Computed values

DFT-LDA gives Zr<sub>2</sub>HfC<sub>3</sub> (I4/mmm, tetragonal) a calculated band gap of 0.00 eV.